Relaxed structures from a DFT study of these cases, among others:
- the reaction HF(g) → HF(surface, split or whole) on α-quartz SiO2(10-10) with 7.6 vicinal silanols per nm², after adsorbing 0.8 HF per nm²
- the removal of one surface atom as H2O(g) on α-quartz SiO2(10-10) with 7.6 vicinal silanols per nm², after adsorbing 0.8 HF per nm²
- the reaction HF(g) → HF(surface, split or whole) on α-quartz SiO2(10-10) with 7.6 vicinal silanols per nm², after adsorbing 1.5 HF per nm²
- the removal of one surface atom as H2O(g) on α-quartz SiO2(10-10) with 7.6 vicinal silanols per nm², after adsorbing 1.5 HF per nm²
- the reaction HF(g) → HF(surface, split or whole) on α-quartz SiO2(10-10) with 7.6 vicinal silanols per nm², after adsorbing 3.1 HF per nm²
- the removal of one surface atom as H2O(g) on α-quartz SiO2(10-10) with 7.6 vicinal silanols per nm², after adsorbing 3.1 HF per nm²
- the reaction HF(g) → HF(surface, split or whole) on α-quartz SiO2(10-10) with 7.6 vicinal silanols per nm², after adsorbing 4.6 HF per nm²
- the removal of one surface atom as SiF4(g) on α-quartz SiO2(10-10) with 7.6 vicinal silanols per nm², after adsorbing 4.6 HF per nm²

They can include metastable forms and reference structures, such as a clean host or a free molecule. Learned potentials proposed many of the starting structures, and made any amorphous part.

The surface at one coverage (FH21O70Si30), relaxed in r2SCAN+rVV10 with the first 50 atoms held:
122
Lattice="11.1211 0 0 0.9374 11.7659 0 0 0 29" pbc="T T F"
O 2.27 1.44 2
O 9.13 3.794 2
O 4.869 6.147 2
O 11.729 8.5 2
O 7.468 10.853 2
H 9.507 0.821 2.15
H 1.326 1.627 2.058
H 5.245 3.174 2.15
H 8.186 3.98 2.058
H 0.985 5.527 2.15
H 3.925 6.333 2.058
H 7.845 7.88 2.15
H 10.785 8.686 2.058
H 3.584 10.234 2.15
H 6.524 11.04 2.058
O 10.154 1.363 2.607
O 5.893 3.716 2.607
O 1.633 6.069 2.607
O 8.493 8.422 2.607
O 4.232 10.776 2.607
Si 2.844 0.477 3.166
Si 9.704 2.83 3.166
Si 5.443 5.183 3.166
Si 1.182 7.536 3.166
Si 8.042 9.889 3.166
O 4.239 1.069 3.729
O 11.099 3.422 3.729
O 6.838 5.776 3.729
O 2.577 8.129 3.729
O 9.437 10.482 3.729
O 1.736 0.404 4.335
O 8.596 2.757 4.335
O 4.335 5.111 4.335
O 11.195 7.464 4.335
O 6.935 9.817 4.335
O 6.589 1.14 4.897
O 2.328 3.493 4.897
O 9.188 5.846 4.897
O 4.928 8.199 4.897
O 11.788 10.553 4.897
Si 5.005 1.33 5.123
Si 0.744 3.684 5.123
Si 7.604 6.037 5.123
Si 3.343 8.39 5.123
Si 10.203 10.743 5.123
Si 8.002 1.723 5.425
Si 3.741 4.076 5.425
Si 10.601 6.429 5.425
Si 6.34 8.782 5.425
Si 2.079 11.135 5.425
O 9.006 0.482 5.652
O 4.742 2.835 5.652
O 0.482 5.189 5.653
O 7.347 7.543 5.65
O 3.083 9.896 5.651
O 4.47 0.282 6.226
O 0.211 2.635 6.226
O 7.011 4.979 6.185
O 2.781 7.344 6.225
O 9.653 9.694 6.221
O 0.966 0.159 6.821
O 7.792 2.509 6.813
O 3.516 4.855 6.817
O 10.397 7.211 6.821
O 6.152 9.567 6.819
Si 0.642 1.632 7.41
Si 7.421 3.978 7.377
Si 3.227 6.334 7.406
Si 10.137 8.7 7.393
Si 5.887 11.052 7.397
O 11.539 9.261 7.994
O 8.733 4.578 8.098
O 4.588 6.896 8.064
O 7.255 11.601 8.066
O 1.964 2.191 8.163
O 10.501 1.512 8.407
O 6.164 3.845 8.376
O 2.024 6.227 8.486
O 9.004 8.649 8.531
O 4.692 10.984 8.478
O 7.006 7.001 9.063
O 11.126 4.598 9.164
O 2.751 9.357 9.25
Si 9.559 4.871 9.444
Si 5.441 7.223 9.397
Si 1.176 9.63 9.357
O 9.553 11.704 9.398
Si 7.025 0.187 9.479
O 4.291 2.32 9.459
Si 2.698 2.531 9.566
Si 1.409 5.265 9.635
Si 8.382 7.647 9.648
Si 10.07 0.594 9.668
Si 5.766 2.963 9.68
Si 4.194 9.99 9.651
O 6.803 1.738 9.841
O 5.223 8.769 9.829
O 0.946 11.146 9.821
O 9.416 6.419 9.889
O 2.439 4.075 9.967
F 11.7 8.702 10.504
O 4.993 6.268 10.625
O 2.16 1.53 10.741
O 9.069 3.887 10.654
O 7.379 10.999 10.669
O 10.241 1.454 11.026
H 1.227 1.586 11.007
H 9.815 2.337 11.031
O 5.987 3.853 11.006
H 8.146 3.944 10.953
H 5.605 4.763 10.984
O 1.192 6.098 11.018
H 11.619 6.768 10.994
O 8.185 8.396 11.049
H 7.902 9.328 11.027
H 6.471 11.123 10.979
O 4.202 10.79 11.057
H 3.789 11.678 11.057
H 4.409 6.682 11.327
H 2.493 6.96 11.983
O 3.342 7.285 12.338
H 3.272 8.243 12.405

The surface at one coverage (F2H22O70Si30), relaxed in r2SCAN+rVV10 with the first 50 atoms held:
124
Lattice="11.1211 0 0 0.9374 11.7659 0 0 0 29" pbc="T T F"
O 2.27 1.44 2
O 9.13 3.794 2
O 4.869 6.147 2
O 11.729 8.5 2
O 7.468 10.853 2
H 9.507 0.821 2.15
H 1.326 1.627 2.058
H 5.245 3.174 2.15
H 8.186 3.98 2.058
H 0.985 5.527 2.15
H 3.925 6.333 2.058
H 7.845 7.88 2.15
H 10.785 8.686 2.058
H 3.584 10.234 2.15
H 6.524 11.04 2.058
O 10.154 1.363 2.607
O 5.893 3.716 2.607
O 1.633 6.069 2.607
O 8.493 8.422 2.607
O 4.232 10.776 2.607
Si 2.844 0.477 3.166
Si 9.704 2.83 3.166
Si 5.443 5.183 3.166
Si 1.182 7.536 3.166
Si 8.042 9.889 3.166
O 4.239 1.069 3.729
O 11.099 3.422 3.729
O 6.838 5.776 3.729
O 2.577 8.129 3.729
O 9.437 10.482 3.729
O 1.736 0.404 4.335
O 8.596 2.757 4.335
O 4.335 5.111 4.335
O 11.195 7.464 4.335
O 6.935 9.817 4.335
O 6.589 1.14 4.897
O 2.328 3.493 4.897
O 9.188 5.846 4.897
O 4.928 8.199 4.897
O 11.788 10.553 4.897
Si 5.005 1.33 5.123
Si 0.744 3.684 5.123
Si 7.604 6.037 5.123
Si 3.343 8.39 5.123
Si 10.203 10.743 5.123
Si 8.002 1.723 5.425
Si 3.741 4.076 5.425
Si 10.601 6.429 5.425
Si 6.34 8.782 5.425
Si 2.079 11.135 5.425
O 0.484 5.189 5.648
O 3.082 9.896 5.648
O 9.007 0.484 5.653
O 4.748 2.838 5.652
O 7.344 7.542 5.654
O 4.445 0.282 6.212
O 11.32 2.635 6.228
O 7.051 4.988 6.221
O 2.822 7.344 6.234
O 9.648 9.689 6.212
O 0.929 0.148 6.819
O 7.787 2.5 6.819
O 3.54 4.863 6.819
O 10.396 7.206 6.818
O 6.126 9.572 6.816
Si 0.692 1.638 7.396
Si 7.533 3.99 7.389
Si 3.317 6.355 7.407
Si 10.125 8.694 7.386
Si 5.853 11.06 7.396
O 2.076 2.172 8.024
O 8.918 4.523 8.018
O 4.713 6.867 8.044
O 11.499 9.247 8.024
O 7.225 11.626 8.033
O 10.65 1.554 8.523
O 6.363 3.919 8.506
O 2.15 6.32 8.525
O 8.942 8.609 8.479
O 4.664 11.013 8.488
O 11.315 4.609 9.063
O 2.738 9.303 9.141
O 9.594 11.662 9.123
O 4.413 2.221 9.192
O 7.023 6.979 9.296
Si 7.076 0.13 9.419
Si 2.829 2.49 9.42
Si 9.744 4.848 9.365
Si 5.434 7.245 9.444
Si 1.16 9.511 9.414
Si 10.081 0.48 9.576
Si 5.829 2.86 9.594
Si 1.591 5.248 9.591
Si 8.472 7.591 9.644
Si 4.136 9.982 9.614
O 6.911 1.7 9.836
O 2.663 4.058 9.782
O 9.543 6.396 9.789
O 5.226 8.805 9.791
O 0.928 11.058 9.859
H 9.142 3.026 10.586
O 9.217 3.985 10.636
O 11.685 8.617 10.627
O 7.455 11.034 10.646
O 2.207 1.67 10.663
O 4.788 6.438 10.696
H 0.781 7.664 10.71
H 2.469 0.741 10.842
H 7.687 10.099 10.782
F 9.867 1.29 10.931
F 5.644 3.693 10.935
H 5.007 5.513 10.856
O 1.375 6.059 10.987
O 8.381 8.433 11.042
O 3.943 10.843 10.978
H 9.239 8.615 11.445
H 1.106 5.412 11.683
H 3.72 10.237 11.715
H 1.117 3.032 11.928
H 3.796 7.747 11.939
H 10.833 3.663 11.968
H 2.378 8.278 12.149
O 0.627 3.805 12.246
O 3.304 8.513 12.272

The surface at one coverage (F4H24O70Si30), relaxed in r2SCAN+rVV10 with the first 50 atoms held:
128
Lattice="11.1211 0 0 0.9374 11.7659 0 0 0 29" pbc="T T F"
O 2.27 1.44 2
O 9.13 3.794 2
O 4.869 6.147 2
O 11.729 8.5 2
O 7.468 10.853 2
H 9.507 0.821 2.15
H 1.326 1.627 2.058
H 5.245 3.174 2.15
H 8.186 3.98 2.058
H 0.985 5.527 2.15
H 3.925 6.333 2.058
H 7.845 7.88 2.15
H 10.785 8.686 2.058
H 3.584 10.234 2.15
H 6.524 11.04 2.058
O 10.154 1.363 2.607
O 5.893 3.716 2.607
O 1.633 6.069 2.607
O 8.493 8.422 2.607
O 4.232 10.776 2.607
Si 2.844 0.477 3.166
Si 9.704 2.83 3.166
Si 5.443 5.183 3.166
Si 1.182 7.536 3.166
Si 8.042 9.889 3.166
O 4.239 1.069 3.729
O 11.099 3.422 3.729
O 6.838 5.776 3.729
O 2.577 8.129 3.729
O 9.437 10.482 3.729
O 1.736 0.404 4.335
O 8.596 2.757 4.335
O 4.335 5.111 4.335
O 11.195 7.464 4.335
O 6.935 9.817 4.335
O 6.589 1.14 4.897
O 2.328 3.493 4.897
O 9.188 5.846 4.897
O 4.928 8.199 4.897
O 11.788 10.553 4.897
Si 5.005 1.33 5.123
Si 0.744 3.684 5.123
Si 7.604 6.037 5.123
Si 3.343 8.39 5.123
Si 10.203 10.743 5.123
Si 8.002 1.723 5.425
Si 3.741 4.076 5.425
Si 10.601 6.429 5.425
Si 6.34 8.782 5.425
Si 2.079 11.135 5.425
O 4.747 2.837 5.649
O 0.485 5.191 5.646
O 7.346 7.544 5.65
O 9.004 0.482 5.651
O 3.083 9.895 5.654
O 4.447 0.277 6.218
O 11.317 2.628 6.22
O 7.064 4.986 6.223
O 2.794 7.34 6.222
O 9.661 9.69 6.217
O 0.938 0.15 6.823
O 7.814 2.514 6.82
O 3.526 4.852 6.819
O 10.417 7.219 6.82
O 6.12 9.557 6.821
Si 0.703 1.648 7.401
Si 7.623 4.019 7.386
Si 3.326 6.352 7.381
Si 10.185 8.715 7.383
Si 5.916 11.061 7.379
O 9.034 4.585 7.927
O 4.77 6.888 7.887
O 7.338 11.601 7.912
O 2.094 2.205 7.989
O 11.592 9.274 7.969
O 9.066 8.677 8.539
O 10.696 1.579 8.556
O 6.535 3.979 8.58
O 2.269 6.338 8.592
O 4.832 11.01 8.58
O 4.5 2.342 9.011
O 11.398 4.681 9.02
O 7.129 6.971 9.062
O 9.667 11.641 9.101
O 2.817 9.398 9.159
Si 7.15 0.102 9.318
Si 2.919 2.496 9.347
Si 9.827 4.879 9.309
Si 5.552 7.182 9.257
Si 1.238 9.62 9.335
Si 5.906 2.872 9.561
Si 1.664 5.256 9.648
Si 8.515 7.61 9.62
Si 4.267 9.925 9.623
Si 10.096 0.552 9.653
O 6.916 1.642 9.764
O 2.678 4.022 9.82
O 9.56 6.399 9.809
O 5.271 8.682 9.768
O 0.952 11.097 9.88
F 5.033 6.194 10.373
F 0.719 8.605 10.449
O 2.465 1.445 10.48
O 9.284 3.943 10.514
O 7.474 10.962 10.513
H 9.596 3.012 10.632
H 7.789 10.048 10.713
O 9.851 1.415 10.992
F 5.708 3.562 10.972
O 8.296 8.454 10.977
H 3.148 1.157 11.103
O 1.446 5.943 11.089
H 1.121 6.849 11.089
F 4.153 10.569 11.056
H 5.407 0.099 11.61
H 9.08 1.322 11.622
H 8.319 4.41 11.854
H 8.261 7.978 11.864
O 5.032 0.859 12.097
H 6.847 4.512 12.275
H 6.952 1.403 12.461
O 7.742 4.575 12.634
O 7.871 1.602 12.71
H 4.676 0.482 12.907
H 7.864 2.551 12.916
H 8.039 6.21 13.072
O 8.203 7.173 13.216
H 9.011 7.226 13.732

The surface at one coverage (F6H26O70Si30), relaxed in r2SCAN+rVV10 with the first 50 atoms held:
132
Lattice="11.1211 0 0 0.9374 11.7659 0 0 0 29" pbc="T T F"
O 2.27 1.44 2
O 9.13 3.794 2
O 4.869 6.147 2
O 11.729 8.5 2
O 7.468 10.853 2
H 9.507 0.821 2.15
H 1.326 1.627 2.058
H 5.245 3.174 2.15
H 8.186 3.98 2.058
H 0.985 5.527 2.15
H 3.925 6.333 2.058
H 7.845 7.88 2.15
H 10.785 8.686 2.058
H 3.584 10.234 2.15
H 6.524 11.04 2.058
O 10.154 1.363 2.607
O 5.893 3.716 2.607
O 1.633 6.069 2.607
O 8.493 8.422 2.607
O 4.232 10.776 2.607
Si 2.844 0.477 3.166
Si 9.704 2.83 3.166
Si 5.443 5.183 3.166
Si 1.182 7.536 3.166
Si 8.042 9.889 3.166
O 4.239 1.069 3.729
O 11.099 3.422 3.729
O 6.838 5.776 3.729
O 2.577 8.129 3.729
O 9.437 10.482 3.729
O 1.736 0.404 4.335
O 8.596 2.757 4.335
O 4.335 5.111 4.335
O 11.195 7.464 4.335
O 6.935 9.817 4.335
O 6.589 1.14 4.897
O 2.328 3.493 4.897
O 9.188 5.846 4.897
O 4.928 8.199 4.897
O 11.788 10.553 4.897
Si 5.005 1.33 5.123
Si 0.744 3.684 5.123
Si 7.604 6.037 5.123
Si 3.343 8.39 5.123
Si 10.203 10.743 5.123
Si 8.002 1.723 5.425
Si 3.741 4.076 5.425
Si 10.601 6.429 5.425
Si 6.34 8.782 5.425
Si 2.079 11.135 5.425
O 0.485 5.189 5.649
O 9.005 0.483 5.652
O 4.745 2.835 5.654
O 7.344 7.543 5.65
O 3.084 9.896 5.654
O 4.455 0.28 6.221
O 11.293 2.627 6.2
O 7.063 4.99 6.23
O 2.79 7.334 6.213
O 9.668 9.692 6.227
O 0.935 0.152 6.819
O 7.805 2.513 6.82
O 3.535 4.852 6.822
O 10.408 7.212 6.819
O 6.134 9.564 6.822
Si 0.669 1.647 7.374
Si 7.578 4.007 7.401
Si 3.29 6.349 7.387
Si 10.176 8.703 7.396
Si 5.915 11.063 7.386
O 2.066 2.218 7.957
O 8.959 4.565 8.014
O 4.704 6.906 7.951
O 11.57 9.252 8.001
O 7.321 11.617 7.957
O 10.646 1.588 8.507
O 6.431 3.937 8.546
O 2.176 6.3 8.542
O 9.037 8.64 8.535
O 4.795 11.013 8.552
O 4.429 2.286 9.109
O 11.322 4.648 9.115
O 7.063 6.986 9.122
O 2.798 9.364 9.12
O 9.64 11.662 9.181
Si 2.856 2.551 9.311
Si 5.489 7.211 9.318
Si 7.116 0.121 9.375
Si 9.749 4.86 9.402
Si 1.218 9.576 9.384
Si 10.117 0.551 9.629
Si 5.851 2.87 9.596
Si 8.467 7.605 9.642
Si 4.216 9.941 9.604
Si 1.593 5.283 9.67
O 6.875 1.658 9.831
O 2.622 4.039 9.842
O 5.244 8.726 9.812
O 0.989 11.116 9.823
O 9.496 6.392 9.863
F 2.321 1.546 10.421
F 4.95 6.237 10.435
O 9.192 3.922 10.6
O 0.725 8.611 10.59
O 7.404 10.984 10.551
H 9.534 3.004 10.721
H 7.617 10.03 10.664
O 9.99 1.429 10.981
F 5.637 3.595 10.981
H 1.179 6.964 11.033
O 8.168 8.437 11.001
F 4.055 10.667 10.996
O 1.436 6.023 11.078
H 11.283 9.025 11.284
H 8.909 8.765 11.557
H 9.731 0.936 11.804
H 6.529 11.679 11.991
H 8.259 4.028 12.122
H 2.454 1.044 12.265
F 10.131 9.63 12.251
H 6.831 4.267 12.617
H 10.125 10.663 12.624
O 5.408 0.34 12.846
H 4.443 0.542 12.935
O 7.685 3.931 12.909
F 9.22 0.028 12.964
O 2.814 0.885 13.147
H 6.441 1.088 13.346
H 7.487 2.489 13.38
H 2.342 0.112 13.469
H 8.091 0.951 13.518
O 7.326 1.546 13.751

The surface at one coverage (F8H28O70Si30), relaxed in r2SCAN+rVV10 with the first 50 atoms held:
136
Lattice="11.1211 0 0 0.9374 11.7659 0 0 0 29" pbc="T T F"
O 2.27 1.44 2
O 9.13 3.794 2
O 4.869 6.147 2
O 11.729 8.5 2
O 7.468 10.853 2
H 9.507 0.821 2.15
H 1.326 1.627 2.058
H 5.245 3.174 2.15
H 8.186 3.98 2.058
H 0.985 5.527 2.15
H 3.925 6.333 2.058
H 7.845 7.88 2.15
H 10.785 8.686 2.058
H 3.584 10.234 2.15
H 6.524 11.04 2.058
O 10.154 1.363 2.607
O 5.893 3.716 2.607
O 1.633 6.069 2.607
O 8.493 8.422 2.607
O 4.232 10.776 2.607
Si 2.844 0.477 3.166
Si 9.704 2.83 3.166
Si 5.443 5.183 3.166
Si 1.182 7.536 3.166
Si 8.042 9.889 3.166
O 4.239 1.069 3.729
O 11.099 3.422 3.729
O 6.838 5.776 3.729
O 2.577 8.129 3.729
O 9.437 10.482 3.729
O 1.736 0.404 4.335
O 8.596 2.757 4.335
O 4.335 5.111 4.335
O 11.195 7.464 4.335
O 6.935 9.817 4.335
O 6.589 1.14 4.897
O 2.328 3.493 4.897
O 9.188 5.846 4.897
O 4.928 8.199 4.897
O 11.788 10.553 4.897
Si 5.005 1.33 5.123
Si 0.744 3.684 5.123
Si 7.604 6.037 5.123
Si 3.343 8.39 5.123
Si 10.203 10.743 5.123
Si 8.002 1.723 5.425
Si 3.741 4.076 5.425
Si 10.601 6.429 5.425
Si 6.34 8.782 5.425
Si 2.079 11.135 5.425
O 0.487 5.19 5.648
O 7.346 7.544 5.649
O 3.086 9.898 5.649
O 9.005 0.482 5.652
O 4.743 2.835 5.652
O 4.486 0.282 6.24
O 11.298 2.627 6.21
O 7.046 4.982 6.211
O 2.803 7.349 6.238
O 9.661 9.687 6.212
O 0.922 0.142 6.821
O 7.81 2.514 6.819
O 3.53 4.864 6.819
O 10.41 7.212 6.819
O 6.133 9.559 6.823
Si 0.742 1.654 7.363
Si 7.595 4.018 7.384
Si 3.322 6.359 7.403
Si 10.2 8.713 7.375
Si 5.939 11.057 7.404
O 2.198 2.201 7.809
O 8.992 4.611 7.925
O 4.75 6.896 7.948
O 11.627 9.258 7.918
O 7.35 11.561 7.999
O 9.101 8.692 8.548
O 10.839 1.621 8.61
O 6.475 3.963 8.552
O 2.246 6.328 8.608
O 4.812 11.011 8.566
O 9.737 11.744 9.033
O 4.521 2.242 9.066
O 11.366 4.683 9.064
O 7.141 7.005 9.05
O 2.846 9.332 9.146
Si 2.942 2.486 9.206
Si 9.775 4.858 9.324
Si 5.572 7.216 9.29
Si 1.263 9.553 9.305
Si 7.221 0.133 9.36
Si 10.197 0.531 9.609
Si 5.92 2.862 9.585
Si 1.657 5.221 9.636
Si 8.537 7.62 9.621
Si 4.263 9.931 9.624
O 2.695 3.981 9.715
O 6.959 1.668 9.789
O 9.567 6.399 9.815
O 5.301 8.72 9.804
O 1.017 11.056 9.814
F 2.321 1.475 10.255
O 9.174 3.825 10.391
F 5.087 6.235 10.433
F 0.702 8.558 10.394
O 7.685 11.036 10.637
H 7.921 10.089 10.783
F 9.98 1.183 11.023
F 5.685 3.58 10.971
O 8.309 8.467 10.974
F 4.099 10.648 11.019
O 1.529 5.812 11.14
H 9.673 3.644 11.222
H 1.831 5.146 11.804
H 8.354 7.981 11.847
H 3.532 0.779 12.116
H 6.789 0.398 12.186
H 11.196 6.298 12.22
H 6.324 5.004 12.265
O 3.991 1.52 12.526
H 3.335 2.232 12.572
F 10.394 3.579 12.677
H 0.981 3.446 12.809
O 1.937 3.688 12.828
O 6.639 1.005 12.93
H 5.697 1.27 12.854
H 10.505 5.031 12.888
O 10.629 6.039 12.974
H 9.593 6.564 12.985
F 8.517 7.037 13.023
O 6.798 5.038 13.104
H 7.367 5.838 13.085
H 7.555 2.09 13.198
H 9.027 3.027 13.179
H 7.568 3.794 13.332
O 8.096 2.925 13.537
H 2.107 3.932 13.744
